{"formula": "LaMoN3", "sg": "P21/m", "xc": "HSE06", "mean distance from La to its 6 nearest neighbours [Å]": 2.499}
{"formula": "La5Lu3O12", "sg": "Pm", "xc": "r²SCAN", "mean distance from La to its 6 nearest neighbours [Å]": 2.463, "mean distance from Lu to its 6 nearest neighbours [Å]": 2.350}
{"formula": "Y3LaGePTe2", "sg": "Pm", "xc": "r²SCAN", "mean distance from La to its 6 nearest neighbours [Å]": 3.105, "mean distance from Y to its 6 nearest neighbours [Å]": 3.027}
{"formula": "MoYLa2O6", "sg": "P1", "xc": "r²SCAN", "remark": "not the ground state", "mean distance from La to its 6 nearest neighbours [Å]": 2.424}